Calculated properties

bare rutile TiO2(110), ordered monolayer of the carboxylic acid C12H24O3 (R-COOH → RCOO* + H*, R = 11-hydroxyundecyl, H* on a surface anion), 5.23 molecules per nm², 2 per cell
functional: optB88-vdW on rev-vdW-DF2 geometries
remark: not checked against measurements; sensitive to the slab's thickness; not every molecule is bonded to the surface; protons moved, so the layer isn't quite the equation's product
ΔE_rxn per molecule (vs uncoated surface + gas, negative if favourable): -2.84 eV

clean Ir(111) single-crystal surface, ordered monolayer of the alcohol C12H26O (R-OH → RO* + ½ H2, R = dodecyl), 1-molecule cell, 3.93 molecules/nm²
functional: BEEF-vdW on rev-vdW-DF2 geometries
remark: not checked against measurements; a thicker slab probably binds a little more strongly
ΔE_rxn per molecule (vs uncoated surface + gas, negative if favourable): -0.42 eV

pristine (10-10) surface of wurtzite ZnO, ordered monolayer of the phosphonic acid C11H25O4P (R-PO(OH)2 → RPO3H* + H*, R = 11-hydroxyundecyl, H* on a surface anion), 1-molecule cell, 2.98 molecules/nm²
functional: BEEF-vdW on rev-vdW-DF2 geometries
remark: not checked against measurements
ΔE_rxn per molecule (vs uncoated surface + gas, negative if favourable): -3.64 eV

theta-TaN(0001) terminated by Ta, ordered monolayer of the amine C8H19N (R-NH2 → RNH2*, R = octyl), 2-molecule cell, 3.84 molecules/nm²
functional: rev-vdW-DF2
remark: not checked against measurements; the uncoated surface has a lower, rebuilt form
ΔE_rxn per molecule (vs uncoated surface + gas, negative if favourable): -1.75 eV
areal reaction energy ΔE/A (uncoated surface and gas as reference, ΔE < 0 favorable): -6.7 eV/nm²